{"formula": "Mg4ZnTe5", "sg": "R3m", "xc": "DFT-LDA", "m_h* (harmonic average over directions) [m_e]": 0.326}
{"formula": "Ca3Zn3BiAs2H3", "sg": "R3", "xc": "DFT (PBEsol)", "m_h* (harmonic average over directions) [m_e]": 0.383, "polycrystalline shear modulus in the Voigt-Reuss-Hill approximation [GPa]": 34.25, "aggregate Young's modulus Y (VRH) [GPa]": 84.70, "stiffness matrix element C11 [GPa]": 125.2, "stiffness matrix element C12 [GPa]": 45.22}
{"formula": "Mg2CdZn2O5", "sg": "I-4m2", "xc": "r2SCAN+D3(BJ)", "m_h* (harmonic average over directions) [m_e]": 1.076}
{"formula": "NaAg2InCl6", "sg": "R3", "xc": "r2SCAN meta-GGA", "remark": "doubtful", "m_h* (harmonic average over directions) [m_e]": 2.643}
{"formula": "Ba2CaSnTe4", "sg": "P2/m", "xc": "HLE17", "remark": "doubtful", "m_h* (harmonic average over directions) [m_e]": 0.698}
{"formula": "Na2InNbO4", "sg": "I-42m", "xc": "DFT-LDA", "m_h* (harmonic average over directions) [m_e]": 1.945}
{"formula": "TiSi3C4", "sg": "Amm2", "xc": "DFT (PBEsol)", "remark": "doubtful", "m_h* (harmonic average over directions) [m_e]": 1.314}
{"formula": "NaLiSnO3", "sg": "C2", "xc": "MS0", "remark": "doubtful", "m_h* (harmonic average over directions) [m_e]": 2.817}
{"formula": "Rb2NbSeI2Br3", "sg": "Fmm2", "xc": "HSE06 hybrid DFT", "remark": "doubtful", "m_h* (harmonic average over directions) [m_e]": 1.210}
{"formula": "RbKCa2P2", "sg": "P4mm", "xc": "DFT (PBEsol)", "m_h* (harmonic average over directions) [m_e]": 0.914, "polycrystalline shear modulus in the Voigt-Reuss-Hill approximation [GPa]": 11.40, "aggregate Young's modulus Y (VRH) [GPa]": 29.80, "stiffness matrix element C11 [GPa]": 52.68, "stiffness matrix element C12 [GPa]": 4.94}
{"formula": "BaZrAs2O8", "sg": "P-3m1", "xc": "mBJ", "m_h* (harmonic average over directions) [m_e]": 2.551}
{"formula": "RbKTl2Br2Cl2", "sg": "P2/m", "xc": "DFT (PBEsol)", "remark": "doubtful", "m_h* (harmonic average over directions) [m_e]": 1.120}
{"formula": "ScNiAs", "sg": "F-43m", "xc": "EV93", "m_h* (harmonic average over directions) [m_e]": 0.296}
{"formula": "Mg4Cd2Te3S3", "sg": "P1", "xc": "r2SCAN meta-GGA", "m_h* (harmonic average over directions) [m_e]": 0.573}
{"formula": "Li3VSe4", "sg": "P-43m", "xc": "DFT-LDA", "m_h* (harmonic average over directions) [m_e]": 1.456}
{"formula": "Cs2KIrBr6", "sg": "Fm-3m", "xc": "rev-vdW-DF2", "m_h* (harmonic average over directions) [m_e]": 2.625, "polycrystalline shear modulus in the Voigt-Reuss-Hill approximation [GPa]": 10.16, "aggregate Young's modulus Y (VRH) [GPa]": 25.92, "stiffness matrix element C11 [GPa]": 45.27, "stiffness matrix element C12 [GPa]": 6.25, "stiffness matrix element C44 [GPa]": 6.35}